r²SCAN+D3(BJ) predicts that Sc2Mg (Cmcm) has an average volume per atom of 23 A^3/atom.